First-principles data

Sr2CaMgO4 (space group #119) by SevenNet-l3i5 (machine-learned potential) → formation energy -2.6 eV/atom
MnCo2Pb3 (space group Cmmm) by r²SCAN+rVV10 → formation energy 0.2 eV/atom
MoNiAl2 (space group #123) by GGA-PBEsol → formation energy -0.3 eV/atom
In6N2AsPSb2 (space group Cm) by HSE06 hybrid DFT → formation energy 0.1 eV/atom
CuInSnTe4 (space group I-4) by MACE-MPA-0 (machine-learned potential) → formation energy -0.2 eV/atom
BaPtIn5 (space group P4/mmm) by r2SCAN meta-GGA → formation energy -0.5 eV/atom
Ce2Ru2Zn (space group #71) by r2SCAN meta-GGA → formation energy -0.4 eV/atom
Ce3AlN (space group #221) by MACE-MPA-0 (machine-learned potential) → formation energy -0.8 eV/atom
Ca2N2H (space group C2/c) by HSE06 hybrid DFT → formation energy -0.5 eV/atom
Ti3Ir2NiGa2Al (space group #38) by HSE06 hybrid DFT → formation energy -0.9 eV/atom
RbKS (space group #62) by r²SCAN+D3(BJ)-ATM → formation energy -1.3 eV/atom
AuCu2Al (space group Pmmm) by optB88-vdW (remark: doubtful: it includes the strain energy of another functional's geometry) → formation energy -0.2 eV/atom
Cu2HfSe3 (space group #11) by GGA-PBEsol → formation energy -0.7 eV/atom
GaB4N4Sb (space group #44) by DFT-LDA → formation energy -0.5 eV/atom
NiSe (space group #225) by BLYP → formation energy -0.1 eV/atom; vs experiment: NiSe (phase not stated): formation enthalpy = -14.1 kcal/mol (298 K)
hexagonal delafossite YCuO2 by GGA-PBEsol → formation energy -2.4 eV/atom